Task: estimate the r²SCAN result for Y_Sr in hexagonal Ba₃Sr₂Sb₃ (P6₃/mcm, #193) (1 out of 12).
Answer: unit-cell edge length a 9.898 Å, unit-cell parameter c 7.600 Å, average of the 14 shortest interatomic distances from the doping site 3.801 Å and change in cell volume per atom -0.981 %

Q: What does AM05 give for a (100)-oriented orthorhombic PtAl₃ surface (Pnma, #62) (10.2 Å thick layer)?
A: The WF is 4.15 eV.